Computed values

According to r²SCAN, TaNb4Pt [No. 11] has a worst-axis ρ0λ of 12.1 ×10⁻¹⁶ Ω m².
At the r²SCAN level, Mg2Au8Ge [No. 71] shows a worst-axis ρ0λ of 15.2 ×10⁻¹⁶ Ω m².
At the r²SCAN level, La2Ir4Ge3As [No. 115] shows a worst-axis ρ0λ of 106 ×10⁻¹⁶ Ω m².
At the r2SCAN+rVV10 level, Ba2In2Bi2P [No. 12] shows a worst-axis ρ0λ of 341 ×10⁻¹⁶ Ω m².
At the r²SCAN level, V10Ge6B [No. 162] shows a worst-axis ρ0λ of 21.5 ×10⁻¹⁶ Ω m² and a transport spin polarization Pt of 4 %.
According to r²SCAN, TiAgAu4 [Pmmm] has a worst-axis ρ0λ of 15.1 ×10⁻¹⁶ Ω m² and a transport spin polarization Pt of -19 %.
According to r²SCAN, Nb12PdAl3 [Pmmm] has a worst-axis ρ0λ of 18.7 ×10⁻¹⁶ Ω m².
At the r²SCAN level, La4AgSiN [No. 63] shows a worst-axis ρ0λ of 328 ×10⁻¹⁶ Ω m².
According to r2SCAN+U, TlCu4F7 [No. 71] has a worst-axis ρ0λ of 866 ×10⁻¹⁶ Ω m² and a transport spin polarization Pt of -100 %.
According to r²SCAN, Sr2SnSi2 [No. 65] has a worst-axis ρ0λ of 29.5 ×10⁻¹⁶ Ω m².
At the r²SCAN level, TiNbCu [No. 129] shows a worst-axis ρ0λ of 16.6 ×10⁻¹⁶ Ω m².
According to r²SCAN, CaNi2Sn [No. 51] has a worst-axis ρ0λ of 15.8 ×10⁻¹⁶ Ω m².
At the r²SCAN level, PdPt12Zn3 [P4/mmm] shows a worst-axis ρ0λ of 10.8 ×10⁻¹⁶ Ω m².
According to r²SCAN, VCo5Ni6 [No. 71] has a worst-axis ρ0λ of 14.6 ×10⁻¹⁶ Ω m² and a transport spin polarization Pt of 18 %.
According to r²SCAN, α-CeIr2Si2 has a worst-axis ρ0λ of 39.7 ×10⁻¹⁶ Ω m².
At the r²SCAN level, ThRhGa [P-62m] shows a worst-axis ρ0λ of 21.3 ×10⁻¹⁶ Ω m².
According to r²SCAN, Sc8CAs3Se4 [No. 166] has a worst-axis ρ0λ of 23.2 ×10⁻¹⁶ Ω m².
At the r²SCAN level, Y5Ru3 [No. 140] shows a worst-axis ρ0λ of 31.3 ×10⁻¹⁶ Ω m².
According to r²SCAN, Sc5PtAg4 [No. 123] has a worst-axis ρ0λ of 14.9 ×10⁻¹⁶ Ω m².
According to r²SCAN, molybdenum phosphide [No. 62] has a worst-axis ρ0λ of 25.2 ×10⁻¹⁶ Ω m².
According to r²SCAN, V4GaSiN2 [No. 187] has a worst-axis ρ0λ of 39.6 ×10⁻¹⁶ Ω m².
At the r²SCAN level, Ta2Cr4Si5 [No. 72] shows a worst-axis ρ0λ of 51.6 ×10⁻¹⁶ Ω m².
According to r²SCAN, HfZrRhCu [No. 38] has a worst-axis ρ0λ of 17.6 ×10⁻¹⁶ Ω m².
According to r²SCAN, CaAu2Al3 [No. 12] has a worst-axis ρ0λ of 27.0 ×10⁻¹⁶ Ω m².
At the r²SCAN level, Sc3NiCu2 [No. 65] shows a worst-axis ρ0λ of 15.0 ×10⁻¹⁶ Ω m².
According to r²SCAN, MoIrZn2 [No. 99] has a worst-axis ρ0λ of 17.3 ×10⁻¹⁶ Ω m².
According to r²SCAN, NiCu3Zn2 [No. 12] has a worst-axis ρ0λ of 15.5 ×10⁻¹⁶ Ω m².
According to r²SCAN, Ag12Au6Al [No. 148] has a worst-axis ρ0λ of 19.1 ×10⁻¹⁶ Ω m².
According to r²SCAN, Cu11Al9 [No. 10] has a worst-axis ρ0λ of 18.4 ×10⁻¹⁶ Ω m².
At the r²SCAN level, Ni2Pd [No. 139] shows a worst-axis ρ0λ of 8.48 ×10⁻¹⁶ Ω m² and a transport spin polarization Pt of 26 %.
At the r²SCAN level, Ca2UHfN4 [No. 10] shows a worst-axis ρ0λ of 45.8 ×10⁻¹⁶ Ω m² and a transport spin polarization Pt of 13 %.
At the r²SCAN level, Ti4PdAg [No. 123] shows a worst-axis ρ0λ of 20.3 ×10⁻¹⁶ Ω m².